Calculated properties

compound; functional; remark; W_sep [J/m^2]
P63/mcm Ti5Si3(10-10) on P2/c MgWO4(110); r2SCAN+rVV10; this method failed a lab check: work of separation; 3.51